Simulation summary

Task: estimate the LDA result for orthorhombic AgZrZn2 [Amm2, orthorhombic].
Answer: volume 16.0 Å³ per atom